First-principles data

Compound  Space group  Theory  Density of states within about 0.2 eV of the Fermi level [states/eV per atom]  Shear modulus (Hill average) [GPa]  Young's modulus (Hill average) [GPa]  Elastic constant C11 [GPa]  Elastic constant C12 [GPa]  Elastic constant C13 [GPa]
rhombohedral Ti3PtTa2  R-3m, No. 166  PBEsol  0.680  86.10  223.6  263.9  104.9  156.7